First-principles data

According to HSE06, Si on Ga's site next to Si on Ga's site in zinc-blende GaP [F-43m] has a binding energy (positive if they attract) (Fermi level at the valence band's top) of -0.37 eV, a binding energy (positive if they attract) (Fermi level at mid-gap) of -0.37 eV, a binding energy (positive if they attract) (Fermi level at the conduction band's bottom) of 0.38 eV and a binding energy (positive if they attract) (between neutral defects) of 0.38 eV.
According to r2SCAN+rVV10, a neutral S vacancy in RbLaSiS4 [Pnma] (site 4c at 0.33 0.25 0.46, S-rich) has a unrelaxed formation energy of 3.36 eV and a change of net moment of 0.0 μB.
According to r2SCAN, a (010)-oriented surface of Ba2Cu(OH)6 [P21/c, #14] (terminated by H over a half-occupied layer of O4H2 and BaH, from the bulk band edges) has an electron affinity of 2.11 eV.
At the r2SCAN level, the (110) surface of CoSn2 [I4/mcm] (ending in half a plane of Sn over Sn) shows a tensile surface stress averaged over directions of 1.5 N/m.